DFT results

Q: What does r2SCAN+U give for FeLa2NaO6 in R-3?
A: The calculated band gap is 1.81 eV.